Computed values

According to PBEsol+DMFT, As1 C2 Ga1 Mn4 in P-6m2 (at 3 GPa) has a theoretical bandgap energy of 0.0 eV.
According to optB88-vdW, B2 RuGa (+1.5% biaxial (001) strain at constant perpendicular cell length) has a theoretical bandgap energy of 0.0 eV.